Simulation summary

Formula  Space group  Theory  V/N [Å³ per atom]
hexagonal AgCuPtMg$_{3}$Y$_{3}$  P$\bar{6}$  r2SCAN  22.1
orthorhombic PdZnCuO$_{4}$  Imma  r2SCAN  10.9
orthorhombic VTi$_{5}$  Amm2  r2SCAN  17.0
Gd3MoO7  P212121  r²SCAN+U  13.4